formula  symmetry  case  lab value  theory  remark  formation energy [eV/atom]
orthorhombic Ag1 Pt5 Zn6  Cmmm  -  -  r2SCAN+SOC  doubtful: it includes the strain energy of another functional's geometry  -0.50
monoclinic Nb6 Ta2 Ti1  C2/m  -  -  HSE  doubtful: it includes the strain energy of another functional's geometry  0.02
tetragonal Al1 Mo1 Ru1  I4mm  -  -  DFT-LDA  doubtful: it includes the strain energy of another functional's geometry  -0.37
Zr2TiS3Se3  Cm  -  -  DFT-LDA  doubtful: it includes the strain energy of another functional's geometry  -1.46
orthorhombic Mo1 Ti2 Zn2 Zr1  Cmmm  -  -  r²SCAN  -  -0.18
tetragonal N4 V3 W3  P4mm  -  -  rev-vdW-DF2  doubtful: it includes the strain energy of another functional's geometry  -0.81
monoclinic Pb6 S5  C2/m  -  -  N12  doubtful: it includes the strain energy of another functional's geometry  -0.30
tetragonal Ba1 In4 La1 Sr2  I4/mmm  -  -  HSE  -  -0.49
orthorhombic Fe1 Os1 P2  Pmc2_1  -  -  GGA-PBEsol  -  -0.53
tetragonal Cl5 Ni1 Rb2  I4mm  -  -  DFT-LDA  doubtful: it includes the strain energy of another functional's geometry  -1.51
tetragonal Ga4 La9  I4/m  -  -  BEEF-vdW  doubtful: it includes the strain energy of another functional's geometry  -0.39
hexagonal Mo1 N2 Ta1  P-6m2  -  -  r2SCAN+SOC  -  -0.77
Mn8Fe3NiAs4  P-43m  -  -  PET-OMat-S (machine-learned potential)  -  -0.08
monoclinic As1 S3 Sc1  P2_1/m  -  -  PET-MAD-S 1.6+D3(BJ) (machine-learned potential)  -  -1.24
Y6Al2O  Fm-3m  -  -  DFT-LDA  doubtful: it includes the strain energy of another functional's geometry  -0.91
Cd2Zn2Se3Te  C2  -  -  GGA-PBEsol  -  -0.55
LaY3Hf3ZrO14  R-3m  -  -  r²SCAN  -  -3.92
rhombohedral cadmium sulfide (CdS)  R3m  -  CdS (greenockite, P63mc): formation enthalpy -161.9 kJ/mol (298.15 K)  HSE  -  -0.79
MgZnS2  Pmc21  -  -  r²SCAN  -  -1.31
GeAsF5  P1  -  -  DFT-LDA  doubtful: it includes the strain energy of another functional's geometry  -2.20
monoclinic S1 Se3 Sn1 Ti1  Cm  two-dimensional crystal, 1L nanosheet  -  HSE06+D3(BJ)  doubtful: it includes the strain energy of another functional's geometry  -0.70
tetragonal Mg3 Ni4 Sc1  P4/mmm  -  -  MACE-MPA-0 (machine-learned potential)  -  -0.24
orthorhombic Bi4 O3 S1 Te2  C222  -  -  GGA-PBEsol  -  -0.68
Pd2Cu7  P-31m  -  -  r2SCAN+SOC  doubtful: it includes the strain energy of another functional's geometry  -0.05